Computed values

crystal  symmetry  system  theory  calculated Eg [eV]
cubic Ga₃Ca₄LiN₆  No. 229  -  HSE06  1.6
CdAg2TiS4  I-4  -  RS-DDH+SOC  2.1
Au2As  Fm-3m  -  HSE06  0.0
Ca2AuAs  R3m  on the lattice of Ba2AuAs  SCAN0  2.3